Simulation summary

[DFT (r2SCAN)] Pd5PtAu6 (space group Immm, #71): Bader volume averaged over Pd sites = 15.0 Å^3, Bader volume averaged over Pt sites = 17.1 Å^3, Bader volume averaged over Au sites = 17.0 Å^3
[r2SCAN+U] CoInF5 (space group C2/c, #15): Bader volume averaged over Co sites = 9.5 Å^3, Bader volume averaged over In sites = 11.0 Å^3, Bader volume averaged over F sites = 14.9 Å^3
[DFT (r2SCAN)] SiO2 (space group Pnnm): Bader volume averaged over Si sites = 2.7 Å^3, Bader volume averaged over O sites = 18.7 Å^3
[DFT (r2SCAN)] Sr2AsN2 (space group C2/m): Bader volume averaged over Sr sites = 19.8 Å^3, Bader volume averaged over As sites = 44.0 Å^3, Bader volume averaged over N sites = 16.2 Å^3
[DFT (r2SCAN)] ScRu2IrC (space group P4/mmm, #123): Bader volume averaged over Sc sites = 9.7 Å^3, Bader volume averaged over Ru sites = 16.1 Å^3, Bader volume averaged over Ir sites = 18.2 Å^3, Bader volume averaged over C sites = 7.2 Å^3
[DFT (r2SCAN)] ScHf4In (space group Cmmm, #65): Bader volume averaged over Sc sites = 13.2 Å^3, Bader volume averaged over Hf sites = 22.0 Å^3, Bader volume averaged over In sites = 32.6 Å^3
[DFT (r2SCAN)] CaIr2Al2 (space group P4/nmm, #129): Bader volume averaged over Ca sites = 13.1 Å^3, Bader volume averaged over Ir sites = 32.0 Å^3, Bader volume averaged over Al sites = 6.5 Å^3
[DFT (r2SCAN)] PdPt5Sb2 (space group Pbam): Bader volume averaged over Pd sites = 15.5 Å^3, Bader volume averaged over Pt sites = 18.0 Å^3, Bader volume averaged over Sb sites = 15.8 Å^3
[DFT (r2SCAN)] La2MgIr2 (space group C2/c, #15): Bader volume averaged over La sites = 22.9 Å^3, Bader volume averaged over Mg sites = 8.3 Å^3, Bader volume averaged over Ir sites = 31.5 Å^3
[DFT (r2SCAN)] La2MgPtO6 (space group R-3, #148): Bader volume averaged over La sites = 17.7 Å^3, Bader volume averaged over Mg sites = 4.3 Å^3, Bader volume averaged over Pt sites = 11.8 Å^3, Bader volume averaged over O sites = 12.0 Å^3
[DFT (r2SCAN)] NiCo16FeS16 (space group P4/mmm): Bader volume averaged over Ni sites = 10.6 Å^3, Bader volume averaged over Co sites = 10.4 Å^3, Bader volume averaged over Fe sites = 9.9 Å^3, Bader volume averaged over S sites = 17.2 Å^3
[DFT (r2SCAN)] Gd3GaO6 (space group Cmc21): Bader volume averaged over Gd sites = 14.5 Å^3, Bader volume averaged over Ga sites = 9.4 Å^3, Bader volume averaged over O sites = 14.3 Å^3
[DFT (r2SCAN)] LaRuC2 (space group Amm2, #38): Bader volume averaged over La sites = 20.2 Å^3, Bader volume averaged over Ru sites = 18.4 Å^3, Bader volume averaged over C sites = 11.2 Å^3
[DFT (r2SCAN)] IrPtZn6 (space group Pmm2): Bader volume averaged over Ir sites = 20.2 Å^3, Bader volume averaged over Pt sites = 20.3 Å^3, Bader volume averaged over Zn sites = 11.7 Å^3
[DFT (r2SCAN)] Ba3Sc2Cr2As2O5 (space group I4/mmm, #139): Bader volume averaged over Ba sites = 23.8 Å^3, Bader volume averaged over Sc sites = 9.1 Å^3, Bader volume averaged over Cr sites = 14.3 Å^3, Bader volume averaged over As sites = 30.4 Å^3, Bader volume averaged over O sites = 14.5 Å^3
[DFT (r2SCAN)] CrIrSe4 (space group P21/c, #14): Bader volume averaged over Cr sites = 10.5 Å^3, Bader volume averaged over Ir sites = 17.2 Å^3, Bader volume averaged over Se sites = 20.7 Å^3